PET-OMat-S (machine-learned potential) predicts that ZrCoNiZn (F222) (-3% biaxial strain in the (110) plane) (remark: doubtful: it relaxed to a cell whose proportions differ from the given one's by over 8%) has an energy relative to the unstrained cell of 2.784 meV/atom and a mean in-plane stress, positive in tension of -0.623 GPa.

DFT-LDA gives ZrFeCo4 (F-43m) (-2.4% biaxial strain in the (001) plane) an energy relative to the unstrained cell of 14.92 meV/atom and a mean in-plane stress, positive in tension of -8.636 GPa.

r2SCAN meta-GGA predicts that Hg3Be5S7Se (P3m1) (+2.4% biaxial strain in the (10-10) plane, other dimensions held) has an energy relative to the unstrained cell of 12.21 meV/atom and a mean in-plane stress, positive in tension of 4.250 GPa.

PET-OMat-S (machine-learned potential) predicts that RuNi2Pt2Pd (P4/mmm) (-2% biaxial strain in the (001) plane) has an energy relative to the unstrained cell of 9.471 meV/atom and a mean in-plane stress, positive in tension of -5.846 GPa.

DFT (PBEsol) predicts that MgCd4S4Te (R3m, No. 160) ([0001] axis strained uniaxially by +1.2%) has an energy relative to the unstrained cell of 0.702 meV/atom and a uniaxial stress, positive in tension of 0.720 GPa.

SevenNet-l3i5 (machine-learned potential) gives the tungsten molybdenum oxide W3MoO12 (Pmm2, No. 25) (+0.5% isotropic strain within the (010) plane) an energy relative to the unstrained cell of 0.497 meV/atom and a mean in-plane stress, positive in tension of 1.083 GPa.

DFT (PBEsol) gives In2Ga5PSb6 (R3m, No. 160) ([0001] axis strained uniaxially by +1.2%) an energy relative to the unstrained cell of 1.098 meV/atom and a uniaxial stress, positive in tension of 1.056 GPa.

MACE-MPA-0 (machine-learned potential) gives AlNi intermetallic (C2/m, No. 12) (+3% biaxial (001) strain at constant perpendicular cell length) an energy relative to the unstrained cell of 22.43 meV/atom and a mean in-plane stress, positive in tension of 8.547 GPa.

PET-OMat-S (machine-learned potential) predicts that AuInGeSe2S2 (C2, No. 5) ([100] axis strained uniaxially by -0.8%) has an energy relative to the unstrained cell of 0.318 meV/atom and a uniaxial stress, positive in tension of -0.525 GPa.

DFT (PBEsol) predicts that Cd4HgS4Te (Cm, No. 8) (+1.6% isotropic strain within the (001) plane) has an energy relative to the unstrained cell of 2.302 meV/atom and a mean in-plane stress, positive in tension of 0.938 GPa.

PET-OMat-S (machine-learned potential) predicts that TaW3Mo4Ru4Pt4 (Immm, No. 71) (-1.5% isotropic strain within the (001) plane) has an energy relative to the unstrained cell of 10.25 meV/atom and a mean in-plane stress, positive in tension of -7.356 GPa.

MACE-MPA-0 (machine-learned potential) gives Y9In3O2 (P-3m1) (+5.4% shear strain between [11-20] and [1-100]) an energy relative to the unstrained cell of 8.670 meV/atom and a shear stress of 2.104 GPa.